At the PET-OMat-S (machine-learned potential) level, NiPdCo (P3m1) shows an elastic stiffness constant C44 of 69.52 GPa, a ν_H of 0.305, a longitudinal acoustic velocity (polycrystalline average) of 5.422 km/s, a polycrystalline transverse sound velocity of 2.869 km/s and an elastic-constant Debye temperature T_D of 411.1 K. At the SevenNet-0 (machine-learned potential) level, In2GaSb3 (P3m1) shows an elastic stiffness constant C44 of 12.09 GPa. According to PET-MAD-S 1.6+D3(BJ) (machine-learned potential), AlInSb2 (P-4m2) has an elastic stiffness constant C44 of 29.98 GPa, a ν_H of 0.298, a longitudinal acoustic velocity (polycrystalline average) of 3.918 km/s, a polycrystalline transverse sound velocity of 2.101 km/s and an elastic-constant Debye temperature T_D of 220.9 K. According to DFT (PBE), tetragonal ZrO2 has an elastic stiffness constant C44 of 8.92 GPa and a ν_H of 0.369. In experiments on it, the Poisson's ratio is 0.32 (tetragonal, ceramic). At the MACE-MPA-0 (machine-learned potential) level, In3Sc4N7 (R-3m) shows an elastic stiffness constant C44 of 99.76 GPa. According to DFT (PBEsol), Cs6OBr3Cl (R-3c) has an elastic stiffness constant C44 of 7.61 GPa, an ω_max(Γ) of the simulation cell of 219.2 1/cm, a ΔH_mix relative to Cs6OCl4 (R-3c) and Cs6OBr4 (R-3c) of -5.418 meV/atom, a ν_H of 0.257, a longitudinal acoustic velocity (polycrystalline average) of 2.304 km/s and a polycrystalline transverse sound velocity of 1.318 km/s. According to MACE-MPA-0 (machine-learned potential), NiPtFeMn (R3m) (remark: not the ground state) has an elastic stiffness constant C44 of 59.44 GPa, a ν_H of 0.300, a longitudinal acoustic velocity (polycrystalline average) of 4.274 km/s, a polycrystalline transverse sound velocity of 2.284 km/s and an elastic-constant Debye temperature T_D of 323.6 K. At the SevenNet-0+D3(BJ) (machine-learned potential) level, NaLaOSe (R3m) (remark: doubtful: the cell is unstable against strain in DFT) shows an elastic stiffness constant C44 of 17.11 GPa. At the DFT (PBE) level, Hg4CdTe5 (I-4m2) (remark: doubtful) shows an elastic stiffness constant C44 of 17.28 GPa, a ν_H of 0.341, a longitudinal acoustic velocity (polycrystalline average) of 2.684 km/s, a polycrystalline transverse sound velocity of 1.318 km/s and an elastic-constant Debye temperature T_D of 132.5 K. According to MACE-MPA-0 (machine-learned potential), SnZrBa2O6 (P4/mmm) has an elastic stiffness constant C44 of 79.18 GPa, a ν_H of 0.250, a longitudinal acoustic velocity (polycrystalline average) of 6.234 km/s, a polycrystalline transverse sound velocity of 3.598 km/s and an elastic-constant Debye temperature T_D of 481.8 K. According to PET-MAD-S 1.6+D3(BJ) (machine-learned potential), NaCsF2 (R-3m) has an elastic stiffness constant C44 of 20.66 GPa, a ν_H of 0.324, a longitudinal acoustic velocity (polycrystalline average) of 3.542 km/s, a polycrystalline transverse sound velocity of 1.808 km/s and an elastic-constant Debye temperature T_D of 227.8 K. At the PET-OMat-S (machine-learned potential) level, Ga9RbCs2 (I-4m2) shows an elastic stiffness constant C44 of 21.54 GPa, an ω_max(Γ) of the simulation cell of 233.4 1/cm, a ΔH_mix relative to RbGa3 (I-4m2) and CsGa3 (I-4m2) of -2.409 meV/atom, a ν_H of 0.200, a longitudinal acoustic velocity (polycrystalline average) of 3.363 km/s and a polycrystalline transverse sound velocity of 2.060 km/s. According to PET-OMAD-S (machine-learned potential), TaVC2 (P-6) has an elastic stiffness constant C44 of 114.1 GPa. At the MACE-MPA-0 (machine-learned potential) level, FeMnTe2 (P-3m1) shows an elastic stiffness constant C44 of 38.38 GPa. At the PET-OMat-S (machine-learned potential) level, RuCuAl4 (I422) shows an elastic stiffness constant C44 of 41.93 GPa. According to MACE-MPA-0 (machine-learned potential), Hf2GeSiO8 (I-4) has an elastic stiffness constant C44 of 76.57 GPa, an ω_max(Γ) of the simulation cell of 805.2 1/cm, a ν_H of 0.311, a longitudinal acoustic velocity (polycrystalline average) of 6.670 km/s, a polycrystalline transverse sound velocity of 3.494 km/s and an elastic-constant Debye temperature T_D of 535.5 K.